Computed values

formula  space group  case  functional  result
BiGaNiZn  P3m1, No. 156  (11-20) facet, film 8.1 angstroms in thickness  SevenNet-l3i5 (machine-learned potential)  surface energy σ 0.46 J/m2
CaINiP  R3m, No. 160  2D form, 2 monolayers  PBE+D3(BJ)  DOS near E_F (about ±0.2 eV) 0.800 states/eV per atom; spin polarization around the Fermi energy 10.34 %; largest local spin magnetic moment μ_spin 0.284 μ_B
Co3Ru2Si5  P4/mmm, No. 123  (110) facet, film 4.1 angstroms in thickness  PBE  workfunction 4.90 eV
AgClO4Pb4  P4/n, No. 85  2D form, 1-layer  rev-vdW-DF2  cleavage energy E_cl 0.46 J/m2